DFT results

Calculations on SrPd₂Al₂ intermetallic (space group #139) with r²SCAN yield a total magnetic moment per atom of 0.0 Bohr magnetons per atom.